DFT (PBEsol) predicts that Bi6O8S (space group R-3) has an optical transition energy (median) of 4.782 eV.
DFT (r2SCAN) predicts that Mg5PbSe4Te2 (space group P3m1) has a mean atomic volume of 31 Å^3/atom.
G0W0+BSE predicts that GeO3Zn (space group Amm2) has a refractive index n at 589 nm with electron-hole interaction of 1.740.
DFT (PBEsol) gives TaMo2B2 (space group P4/mbm) a mean atomic volume of 12 Å^3/atom.